DFT results

r2SCAN meta-GGA gives cubic Cs2AgAlF6 (Fm-3m) an E_f of -3.06 eV atom⁻¹. r²SCAN+D4 predicts that tetragonal yttrium oxybromide (P4/nmm) has a conduction-band density of states effective mass of 0.77 m_0, a smallest vertical gap to the next band up among states near the conduction band edge of 0.27 eV, a smallest principal value of the conduction-band effective mass tensor of 0.57 m_0, a largest principal value of the conduction-band effective mass tensor of 1.37 m_0, an energy separation to the next conduction band at the CBM of 0.30 eV and a hole DOS mass of 1.73 m_0. r2SCAN meta-GGA gives double perovskite LiLa2NbO6 a magnetization M of 0.00 Bohr magnetons per atom. r2SCAN meta-GGA gives tetragonal LiBeAs (P4/nmm) a computed bandgap energy of 1.42 eV. r²SCAN+rVV10 with independent particles and r²SCAN+rVV10's gap gives rhombohedral Ca2BiCl (R-3m) (gap: own, wavelength: 2000, thickness: 500) a high-frequency dielectric constant ε∞ in the independent-particle approximation of 7.38. HSE06 hybrid DFT predicts that cubic Sr2ScSbO6 (Fm-3m) has a computed direct gap Eg^dir of 5.82 eV. r2SCAN meta-GGA predicts that Nb4NiGe (P4/mcc) has a V/N of 16.3 Å3/atom. linear response in PBEsol predicts that fluorite-type niobium dihydride has a dimensionless e-ph coupling constant of 0.39. r2SCAN meta-GGA gives YCuSe2 (R3m) a pressure coefficient of the highest zone-center phonon frequency of 5.16 cm⁻¹ per GPa, a Grüneisen parameter γ of the highest Γ-point mode of 1.42, a dω/dP of the highest Raman-active mode of 5.16 cm⁻¹ per GPa, a min. mode Gruneisen parameter at Γ (wavenumbers over 50 cm⁻¹) of 1.02, a bulk modulus B under hydrostatic conditions of 65 GPa and a highest zone-centre vibrational wavenumber excluding the longitudinal-optical (LO) shift of 235 cm⁻¹. HSE06 hybrid DFT predicts that tetragonal MgBeTe2 (I-42d) has a computed direct gap Eg^dir of 2.86 eV, a computed SOC-corrected band gap of 2.58 eV, a density of 4.36 g/cm3 and an E_hull (compound itself excluded from the hull) of 39 meV per atom. r²SCAN, of the electrons alone, at long wavelengths predicts that trigonal rubidium hexafluorohafnate (P-3m1) has a birefringence δ of 0.018 and an index of refraction of 1.474. r²SCAN+rVV10 gives half-Heusler LiMgSb (F-43m) a V/N of 24.1 Å3/atom.